free-standing Hf₀.₅Zr₀.₅O₂ slab (parent phase: monoclinic P21/c, orientation: (110), cation layers: 4), alternately stacked hafnium and zirconium planes, uncoated / HSE06 on r²SCAN+rVV10 geometries (remark: not checked against measurements) / E_surf (mean of both faces) 1.37 J m⁻² / energy difference E − E_m (m: bulk monoclinic P21/c phase) 817.8 meV per cation / bulk energy of the parent phase with respect to monoclinic P21/c bulk 0.1 meV per cation / magnitude of the vacuum potential step across the slab 0.03 eV
free-standing ZrO₂ slab (parent phase: monoclinic P21/c, orientation: (-111), cation layers: 5), after adsorption of 4 HF per 44 Å² on each of the two surfaces / r²SCAN+rVV10 (remark: not checked against measurements) / E_surf (mean of both faces, relative to the crystal and free HF at 0 K) -1.05 J m⁻² / excess energy over the bulk monoclinic (P21/c) polymorph and free HF molecules at 0 K -291.4 meV per cation / E_ads per HF on the clean slab (negative if exothermic) -1.672 eV
freestanding (001)-oriented antipolar Pbca HfO₂ thin film with a thickness of 6 cation layers, planes indexed in a 10.0 × 5.2 × 5.0 Å lattice, strained by +1.5% along both in-plane axes, bare surfaces / PBEsol on r²SCAN+rVV10 geometries (remark: not checked against measurements) / E_surf (mean of both faces, relative to the equally strained crystal) 1.82 J m⁻² / relative energy (unstrained monoclinic P21/c bulk taken as zero) 572.1 meV per cation / parent-crystal energy at the film's strain, referenced to the bulk monoclinic P21/c phase at zero strain 63.8 meV per cation / magnitude of the vacuum potential step across the slab 0.00 eV